Simulation summary

## hexagonal SiC [P63mc], substitutional C on the Si site at the (4,2) single Shockley stacking fault on the (0001) plane, 6H polytype, Zhdanov notation read towards the Si face, charge state 0
r²SCAN results
remark: not checked against measurements
segregation energy at the site closest to the fault plane (negative = bound): 0.027 eV
minimum segregation energy among sites near the fault, negative if attractive: 0.009 eV

## hexagonal Ru [P63/mmc], cobalt on the ruthenium sublattice at the γus configuration for (0001) slip by 1/3[1-100]
r²SCAN results
remark: not checked against measurements; the reference site may not be converged
segregation energy at the site closest to the fault plane (negative = bound): -0.284 eV
Δγ per 1% of sites (dilute random solution estimate): -14.1 mJ/m²